Simulation summary

crystal	symmetry	case	method	remark	common logarithm of the diffusion constant in m² s⁻¹ at 100 °C	common logarithm of the diffusion constant in m² s⁻¹ at 400 °C	common logarithm of the diffusion constant in m² s⁻¹ at 800 °C	activation energy for diffusion from the Arrhenius slope at 400 °C [eV]	log₁₀[D₀/(m² s⁻¹)] at 400 °C
AlIr	Pm-3m, no. 221	He diffusing interstitially	RPBE + harmonic transition-state theory on rescaled r2SCAN geometries and vibrations	not checked against measurements; the real crystal is probably full of vacancies, unlike this ideal one; most of the impurity would be trapped at vacancies, so a measured diffusivity would be lower	-17.3	-12.3	-10.0	0.84	-6.0